{"formula": "InGa2AlO6", "sg": "R3", "xc": "LDA", "remark": "doubtful: it includes the strain energy of another functional's geometry", "excess enthalpy over a mechanical mixture of R3 Ga3AlO6 and R3 In3AlO6 [meV per atom]": 21.35}